Simulation summary

[DFT-PBEsol] ordered Mg0.6Hg0.4Se0.6Te0.4 [Cm]: formation energy = -0.7 eV/atom
[DFT-r2SCAN] Y2ZnIn [Amm2]: formation energy = -0.5 eV/atom
[DFT-PBEsol] ordered Cd0.25Hg0.25Zn0.5Te0.75Se0.25 [Cm]: formation energy = -0.4 eV/atom
[DFT-HSE06] La4ZnIn [P4/mmm] (remark: doubtful: it includes the strain energy of another functional's geometry): formation energy = -0.3 eV/atom
[MACE-MPA-0 (machine-learned potential)] FeRu3Pt4 [I4/mmm] (remark: not the ground state): formation energy = 0.0 eV/atom
[DFT-HSE06] CdMg2O3 [P3m1]: formation energy = -2.1 eV/atom
[DFT-r2SCAN] Mg4MnSe2Te3 [Imm2] (remark: not the ground state): formation energy = -1.1 eV/atom
[vdW-DF2] Gd2S3-type Sc2O3 [Pnma]: formation energy = -3.8 eV/atom [expt.: Sc2O3 (cubic, Ia-3): formation enthalpy -3.957 eV/atom]
[DFT-PBEsol] KCuTe [P63/mmc]: formation energy = -0.6 eV/atom
[DFT-HSE06] K4Na2AsSb [P-6m2]: formation energy = -0.5 eV/atom
[DFT (LDA)] Be2TeSe [Cmmm]: formation energy = -0.5 eV/atom
[r2SCAN+D3(BJ)-ATM] Ti4RuAlN2 [P-6m2]: formation energy = -1.3 eV/atom
[vdW-DF2] Mn3Pb [P63/mmc]: formation energy = 0.5 eV/atom
[DFT (LDA)] t-LaNbO4 (remark: doubtful: it includes the strain energy of another functional's geometry): formation energy = -3.5 eV/atom
[r2SCAN+rVV10] Pb5SSe4 [C2/m]: formation energy = -0.7 eV/atom
[DFT-PBEsol] MgAl2O4 [R3m]: formation energy = -3.0 eV/atom [expt.: MgAl2O4 (spinel, Fd-3m): formation enthalpy -553 kcal/mol, or -3.43 eV/atom (298 K)]